* Y2O3 in I-42d: DFT (r2SCAN) ΔH_f -3.7 eV atom⁻¹ [experimental value: Y2O3 (C-type, Ia-3): formation enthalpy -1905 kJ/mol]
* trigonal YVI₅ in P3̄: r2SCAN+U+rVV10 ΔH_f -1.3 eV atom⁻¹
* tetragonal FeGe₂ in P4/mmm: DFT (r2SCAN) ΔH_f 0.1 eV atom⁻¹
* monoclinic KCaGd₂Y₃O₅Cl₆ in Cm: DFT (r2SCAN) ΔH_f -3.1 eV atom⁻¹